DFT results

Calculations on ZnAuCuNi (F-43m) with DFT-r2SCAN yield a shortest Cu–Au distance of 2.58 Å and a shortest Ni–Zn distance of 2.58 Å.